Simulation summary

formula & space group & case & theory & remark & S(600 K) from paramagnetic DMFT [μV K⁻¹] \\
\hline
Mg2Fe3GeSi2N8 & P-4 & double counting: fixed, bands: r2scan, kelvin: 600 & r2SCAN+DMFT at 600 K with a fixed double counting, paramagnetic, with an assumed rate for phonons & sensitive to the assumed scattering & 19 \\